Simulation summary

Calculations on the (100) surface of HPbOBr (Pnma) (7.3 Å film) with HSE yield an IP of 7.18 eV.